First-principles data

The Vac_P× defect (site 3 of 8) in indium aluminum phosphide In₃Al₅P₈ (space group R3m) (48-atom host supercell) was studied in DFT-r2SCAN, where its mean outward NN displacement Δr around the defect equals -0.288 Å and its max. displacement of host atoms equals 0.409 Å.
Within DFT-r2SCAN, the Vac_In× defect in Sc-Pd-In compound ScPd₅In₂ (space group I4/mmm) (32-atom host supercell) is found to have a mean outward NN displacement Δr around the defect of -0.058 Å and a max. displacement of host atoms of 0.226 Å.
A neutral Se vacancy in Cs2SeS2 (space group Cmc21) (40-atom cell) was studied in DFT-r2SCAN, where its mean outward NN displacement Δr around the defect equals -0.607 Å and its max. displacement of host atoms equals 0.706 Å.
A neutral In vacancy (next to 1 In, 2 S and 1 Se) in In3GaSe2S2 (space group Cm) (24-atom cell) was studied in r²SCAN+D3(BJ), where its mean outward NN displacement Δr around the defect equals -0.006 Å and its max. displacement of host atoms equals 0.793 Å.
Within r²SCAN+D3(BJ), a neutral O vacancy in AgNCO (space group P21/m) (32-atom cell) is found to have a mean outward NN displacement Δr around the defect of -0.053 Å and a max. displacement of host atoms of 1.296 Å.
The Nb_Mo× defect (site 1 of 6) in Ti-Nb-Mo compound TiNbMo₁₄ (space group Cmmm) (32-atom host supercell) was studied in DFT-r2SCAN, where its mean outward NN displacement Δr around the defect equals 0.018 Å and its max. displacement of host atoms equals 0.020 Å.
The Vac_Ag× defect in Mg-Pt-Ag compound Mg₄Pt₂Ag (space group R3̄m) (28-atom host supercell) was studied in DFT-r2SCAN, where its mean outward NN displacement Δr around the defect equals -0.037 Å and its max. displacement of host atoms equals 0.117 Å.
The Cd_Te× defect (next to 4 Cd) in Cd₂BeSeTe₂ (space group Imm2) (30-atom host supercell) was studied in DFT-r2SCAN, where its mean outward NN displacement Δr around the defect equals -0.151 Å and its max. displacement of host atoms equals 0.646 Å.
Within DFT-r2SCAN, the Vac_Mg× defect in spinel magnesium indium selenide (28-atom host supercell) is found to have a mean outward NN displacement Δr around the defect of -0.048 Å and a max. displacement of host atoms of 0.060 Å.
A neutral Zn vacancy (site 2 of 4) in Zn7SSe6 (space group Imm2) (28-atom cell) was studied in DFT-r2SCAN, where its mean outward NN displacement Δr around the defect equals -0.065 Å and its max. displacement of host atoms equals 0.161 Å.
The Vac_Te× defect (site 6 of 6) in cadmium mercury zinc telluride Cd₂HgZn₃Te₆ (space group Pm) (24-atom host supercell) was studied in DFT-r2SCAN, where its mean outward NN displacement Δr around the defect equals -0.482 Å and its max. displacement of host atoms equals 3.369 Å.
The Vac_Co× defect (next to 9 Co and 3 Fe) in Fe-Co compound FeCo₃ (space group R3̄m) (36-atom host supercell) was studied in DFT-PBEsol, where its mean outward NN displacement Δr around the defect equals -0.019 Å and its max. displacement of host atoms equals 0.056 Å.